{"formula": "Ta8Pt", "sg": "I4/mmm, tetragonal", "xc": "EAM (force field)", "VRH shear modulus G [GPa]": 63.59, "Young's modulus (Voigt–Reuss–Hill average) [GPa]": 171.7, "elastic stiffness c11 [GPa]": 249.4, "elastic stiffness c12 [GPa]": 163.2, "elastic stiffness c13 [GPa]": 161.1, "elastic stiffness c33 [GPa]": 249.0}
{"formula": "Li9NTe3", "sg": "Pm-3m", "xc": "PET-MAD-S 1.6 (machine-learned potential)", "VRH shear modulus G [GPa]": 26.20, "Young's modulus (Voigt–Reuss–Hill average) [GPa]": 62.28, "elastic stiffness c11 [GPa]": 63.14, "elastic stiffness c12 [GPa]": 18.41, "elastic stiffness c44 [GPa]": 29.12, "Poisson's ratio (Voigt–Reuss–Hill average)": 0.189}
{"formula": "BaZrPI", "sg": "R3m, rhombohedral", "xc": "MACE-MPA-0 (machine-learned potential)", "VRH shear modulus G [GPa]": 18.48, "Young's modulus (Voigt–Reuss–Hill average) [GPa]": 46.97, "elastic stiffness c11 [GPa]": 56.11, "elastic stiffness c12 [GPa]": 16.58, "elastic stiffness c13 [GPa]": 25.41, "elastic stiffness c33 [GPa]": 63.16}
{"formula": "Fe2NiPt", "sg": "P4/mmm, tetragonal", "xc": "SevenNet-0 (machine-learned potential)", "VRH shear modulus G [GPa]": 32.05, "Young's modulus (Voigt–Reuss–Hill average) [GPa]": 86.09, "elastic stiffness c11 [GPa]": 108.6, "elastic stiffness c12 [GPa]": 102.4, "elastic stiffness c13 [GPa]": 59.68, "elastic stiffness c33 [GPa]": 162.2}
{"formula": "Ca2TiO4", "sg": "P4122", "xc": "SevenNet-l3i5 (machine-learned potential)", "VRH shear modulus G [GPa]": 39.22, "Young's modulus (Voigt–Reuss–Hill average) [GPa]": 105.2, "elastic stiffness c11 [GPa]": 191.3, "elastic stiffness c12 [GPa]": 74.07, "elastic stiffness c13 [GPa]": 95.74, "elastic stiffness c33 [GPa]": 111.1}
{"formula": "CoNi2", "sg": "C2/m, monoclinic", "xc": "PET-OMat-S (machine-learned potential)", "VRH shear modulus G [GPa]": 98.15, "Young's modulus (Voigt–Reuss–Hill average) [GPa]": 250.5, "Poisson's ratio (Voigt–Reuss–Hill average)": 0.276, "longitudinal sound speed in the polycrystalline material [km/s]": 5.918, "transverse elastic wave velocity in the polycrystal [km/s]": 3.292, "Debye characteristic temperature from elastic data [K]": 494.1}
{"formula": "Cd2Ge2Sb3P", "sg": "C2, monoclinic", "xc": "MACE-MPA-0 (machine-learned potential)", "VRH shear modulus G [GPa]": 12.67, "Young's modulus (Voigt–Reuss–Hill average) [GPa]": 34.36, "Poisson's ratio (Voigt–Reuss–Hill average)": 0.356, "longitudinal sound speed in the polycrystalline material [km/s]": 3.252, "transverse elastic wave velocity in the polycrystal [km/s]": 1.540, "Debye characteristic temperature from elastic data [K]": 166.4}
{"formula": "Nb2Mo5", "sg": "C2/m", "xc": "PET-OMAD-S (machine-learned potential)", "VRH shear modulus G [GPa]": 79.99, "Young's modulus (Voigt–Reuss–Hill average) [GPa]": 215.0, "Poisson's ratio (Voigt–Reuss–Hill average)": 0.344, "longitudinal sound speed in the polycrystalline material [km/s]": 5.813, "transverse elastic wave velocity in the polycrystal [km/s]": 2.837, "Debye characteristic temperature from elastic data [K]": 377.4}